Calculated properties

At the r2SCAN level, LaSc3O6 in R3 shows a lattice constant a of 5.540 Å, a lattice constant c of 14.33 Å, a density of 4.835 g/cm³ and a mean distance to the nearest neighbour of 2.097 Å.